Simulation summary

formula; space group; case; theory; substitution energy [eV]
Ca2MgS3; P-3m1; Li substituting for Mg, 1 in 4; DFT (PBEsol); 2.02